1. CuCdBS3 [No. 1]: HSEsol magnetization M 0.00 Bohr magnetons per atom
2. K2LaIO6 [No. 225]: r2SCAN meta-GGA magnetization M 0.00 Bohr magnetons per atom
3. BaSn2 [No. 186]: r2SCAN meta-GGA magnetization M 0.00 Bohr magnetons per atom
4. Nb3Sb2Te5 [I-43m]: r2SCAN meta-GGA magnetization M 0.00 Bohr magnetons per atom
5. D022-Mn3Ga [I4/mmm]: GGA-PBE magnetization M 0.43 Bohr magnetons per atom [measured: saturation moment per atom 0.25 μB (tetragonal D0_22, approximate value)]
6. beryllium fluoride [No. 194]: r2SCAN meta-GGA magnetization M 0.00 Bohr magnetons per atom
7. SrNdFeO4 [No. 63]: r²SCAN+U (remark: 4f moments left out) magnetization M 0.00 Bohr magnetons per atom
8. Fe5InO9 [No. 150]: r2SCAN meta-GGA magnetization M 0.00 Bohr magnetons per atom
9. CrMnSi [P3m1]: GGA-PBEsol (remark: the magnetic order is undecided) magnetization M 0.12 Bohr magnetons per atom
10. Pb2MgTeO6 [No. 148]: GGA-PBE magnetization M 0.00 Bohr magnetons per atom
11. PbB2O3F2 [No. 157]: r²SCAN+rVV10 magnetization M 0.00 Bohr magnetons per atom
12. ReCoOs2Ir4 [P4/nmm]: r2SCAN meta-GGA magnetization M 0.00 Bohr magnetons per atom